{"formula": "low-density a-InGaZnO₄ (ρ = 4.75 g/cm³)", "case": "Zn atom (neighbours O at 1.85, 1.88 and 1.89 Å; nearest metal Zn at 2.73 Å; 2.55 Å from the defect) at an O vacancy holding two H (charge +1; as H2; the missing O was bonded to 1 Ga and 2 Zn; nearest metals Ga at 1.8 Å, Zn at 2.6 Å, Zn at 2.8 Å, In at 3.1 Å and Ga at 3.7 Å)", "xc": "LAK on r2SCAN geometries", "remark": "not checked against measurements; a learned potential made the glass; the structure isn't a minimum in HSE06; the isotropic part lacks core polarization; this form is never the stable one in HSE06", "Fermi contact term a_iso for ⁶⁷Zn [MHz]": -7.2, "⁶⁷Zn hyperfine principal value (smallest in magnitude) [MHz]": -4.4, "principal ⁶⁷Zn hyperfine coupling constant of intermediate magnitude [MHz]": -7.5, "principal ⁶⁷Zn hyperfine coupling constant of largest magnitude [MHz]": -9.9}
{"formula": "cyclo[C(CH₂CH₂)CHCHCHCHCH]* + * → cyclo[C(CHCH₂)CHCHCHCHCH]* + H* over Ru(101̄5)", "xc": "r2SCAN+rVV10//rev-vdW-DF2", "remark": "the same calculation in rev-vdW-DF2 missed its lab check", "activation energy from the adsorbed reactant [eV]": 0.39}
{"formula": "gas-phase reaction e + InH₃(C₂H₄) → InH₂(C₂H₄) + H⁺ + 2e", "xc": "CCSD(T)//ωB97X-D3(BJ)", "remark": "not checked against measurements", "thermochemical reaction threshold ΔE(0 K) [eV]": 16.63}
{"formula": "AlN", "sg": "P6₃mc, #186", "case": "ordered alloy with Ga substituting for 1 of 6 Al atoms, WZ structure, P31m Al₅GaN₆ cell, charge state q = 0, (101̄0)[1̄21̄0] shear loading, other σ_ij = 0", "xc": "RPBE", "shear stress (true) at 21% applied shear strain [GPa]": 18.0, "shear stress (true) at 24.5% applied shear strain [GPa]": 18.4, "shear stress (true) at 28% applied shear strain [GPa]": 17.8}